Simulation summary

We ran rev-vdW-DF2 on CO2 adsorbed on Si-terminated ZrSi2(021) (axes c < a < b) and found that its shortest bond from adsorbate O to surface Zr is 2.22 Å, its shortest bond from adsorbate C to surface Si is 1.96 Å, its shortest bond from adsorbate C to surface Zr is 2.66 Å and its O-C bond length within the adsorbate is 1.28 Å.
We ran r2SCAN+rVV10 on H$_{2}$O$_{2}$ precursor or reactant on a fluorinated monoclinic ZrO$_{2}$($\bar{1}$11) surface with 18.0 fluorine atoms per nm² (associative (non-dissociative) adsorption at 0.75 nm⁻²) (remark: the surface is metastable, as it has a lower form; a bond of the surface opens) and found that its shortest bond from adsorbate O to surface Zr is 2.36 Å, its shortest hydrogen bond (O-H···F, from the adsorbate's H to the acceptor) is 1.60 Å, its largest change in O-H bond length on adsorption is 0.026 Å and its largest change in O-O bond length on adsorption is -0.002 Å.
When O* on clean ZrN(100) (0.73/nm² coverage) is calculated with RPBE (remark: the program warned about an electronic state; a bond of the surface opens), the shortest bond from adsorbate O to surface Zr is 1.80 Å.